Computed values

Formula; Symmetry; Case; experiment; Theory; Remark; Result
MoS2; -; 2D sheet; -; Stillinger-Weber (force field); -; min. optical phonon freq. at Γ (imag. as negative) 269.5 1/cm
cubic NNi4; P-43m; -; -; DFT-PBEsol; -; mean density of states in a window of roughly ±0.2 eV centred on E_F 0.898 states/eV per atom
hexagonal Au2Sr; P6/mmm; -; -; DFT-PBE; -; formation energy -0.74 eV atom⁻¹
hexagonal O4SiTi; P6_3mc; -; -; DFT-PBEsol; -; calculated energy band gap 4.10 eV
Cl4Cr3InO4; -; 2D sheet, both in-plane lattice constants changed by -1.5%; -; DFT-PBEsol; -; "reciprocal of the direction-averaged inverse hole effective mass 0.757 m_0; maximum local spin moment 2.835 μB; strain energy 5.261 meV/atom; average in-plane stress (tensile positive) -2.506 N/m"
rhombohedral C2TaZr; R-3m; constrained to the HfZrC2 lattice; -; DFT-PBEsol; -; mean density of states in a window of roughly ±0.2 eV centred on E_F 0.266 states/eV per atom
trigonal Mo4S7Se; P3m1; (0001)-plane biaxial strain: -1.5%, cell clamped out of plane; -; optB88-vdW; -; average electron effective mass 0.58 m_0
rock-salt ClRb; Fm-3m; biaxial ε_∥ = +1.5%, (001) plane; unstrained ClRb (rocksalt, Fm-3m): band gap 8.2 eV (80 K, direct, Γ15(3/2)-Γ1 interband threshold, optical absorption); hybrid DFT (HSE06); -; calculated energy band gap 6.17 eV
HfZr3S8; -; sheet; -; AM05; -; reciprocal of the direction-averaged inverse hole effective mass 0.244 m_0
wurtzite AlN; -; biaxial ε_∥ = -0.75%, (0001) plane; -; DFT (LDA); -; "strain energy 1.719 meV/atom; mean biaxial stress (tension positive) -3.624 GPa"
β-BH4Na; P4_2/nmc; initial structure: P-421c; -; DFT-PBE; -; mean atomic volume 9.3 Å³ per atom
rhombohedral GaO3Sc; R3c; biaxial ε_∥ = -1%, (0001) plane; -; DFT-PBE; -; "strain energy 2.775 meV/atom; mean biaxial stress (tension positive) -3.823 GPa"
monoclinic AlGa3N4; Cm; biaxial ε_∥ = +1%, (100) plane; -; DFT-PBE; -; "d_max from Al to its first coordination shell 1.932 Å; out-of-plane strain ε_⊥ for the (100) orientation -0.455 %"
Sc2CuO3S; P-6m2; -; -; DFT-PBEsol; -; "lattice parameter a 3.286 Å; cell length c 10.70 Å; mass per unit volume 3.878 g/cm^3; mean NN distance 2.064 Å"
ScInAl2O6; R3; +1% biaxial strain in the (11-20) plane; -; MACE-MPA-0 (machine-learned potential); -; mean atomic volume 10.4 Å³ per atom
cubic AgCo; Pm-3m; -; -; PET-OMat-S (machine-learned potential); without LO-TO splitting; ω_max(Γ) 207 1/cm
trigonal Al2C2Nb3Ti; P3m1; biaxial ε_∥ = +2.4%, (0001) plane; -; DFT-PBEsol; -; out-of-plane strain ε_⊥ for the (0001) orientation -1.788 %
tetragonal CaLaSn6; P4/mmm; -; -; DFT-PBEsol; -; mean atomic volume 26.1 Å³ per atom
trigonal S2Ti; P-3m1; -; -; GFN1-xTB (tight binding); doubtful: it relaxed to a cell whose proportions differ from the given one's by over 8%; min. optical phonon freq. at Γ (imag. as negative) 227.0 1/cm
HfSeTe; -; 2D sheet; -; hybrid DFT (HSE06); -; calculated smallest direct gap 1.414 eV
trigonal Cd4SSeTe2; P3m1; biaxial ε_∥ = +0.75%, (0001) plane; -; HSE06@PBE; -; calculated smallest direct gap 0.850 eV
monoclinic MgO3Si; C2/m; biaxial ε_∥ = +2%, (001) plane; -; rigid-ion Morse (force field); -; "strain energy 7.003 meV/atom; mean biaxial stress (tension positive) 5.177 GPa"
trigonal AlInN2; P3m1; (0001)-plane biaxial strain: +1%, cell clamped out of plane; -; DFT-PBEsol; -; min. optical phonon freq. at Γ (imag. as negative) 145.0 1/cm
hexagonal MgSeSnTe; P-6m2; under 1.5 GPa; -; r2SCAN+rVV10; -; relative change in volume ΔV/V_0 -4.673 %
HfTaSn2S8; -; sheet, +1.5% biaxial strain in its plane; -; DFT (LDA); -; "mean density of states in a window of roughly ±0.2 eV centred on E_F 0.146 states/eV per atom; strain energy 4.772 meV/atom; average in-plane stress (tensile positive) 1.297 N/m"
LuHf2Zr; Pmm2; -; -; DFT-PBEsol; without LO-TO splitting; ω_max(Γ) 154 1/cm
SnPBr; P3m1; -; -; DFT (LDA); -; calculated energy band gap 0.23 eV
orthorhombic BaO3Ti; Amm2; biaxial ε_∥ = +1%, (100) plane; -; PET-OMAD-S (machine-learned potential); -; "strain energy 1.138 meV/atom; mean biaxial stress (tension positive) 1.421 GPa"
B2 AlRu; -; under uniaxial strain of -3% in the [111] direction; -; DFT-PBEsol; without LO-TO splitting; ω_max(Γ) 371 1/cm
tetragonal Ca5OS4; I4/mmm; -; -; DFT-PBEsol; -; formation energy -2.27 eV atom⁻¹
zinc-blende GeSn; -; -; -; WC; doubtful; mean density of states in a window of roughly ±0.2 eV centred on E_F 0.051 states/eV per atom
trigonal Al3GaN4; P3m1; under uniaxial strain of -0.8% in the [0001] direction; -; DFT-PBEsol; -; "lattice parameter a 3.135 Å; cell length c 10.00 Å; mass per unit volume 4.032 g/cm^3; mean NN distance 1.898 Å; min. Ga–1NN distance 1.923 Å; d_max from Ga to its first coordination shell 1.958 Å"